Mn at the (10-11)[1-210] symmetric tilt grain boundary in hcp Ru (substituting for Ru, 2.53 solute atoms per nm²) was studied in r2SCAN, where its min. Mn-Ru interatomic distance, d_min equals 2.51 angstrom, its net atomic charge of the Mn solute from Bader analysis equals 0.66 e and its expansion normal to the boundary relative to the clean boundary equals -0.02 angstrom.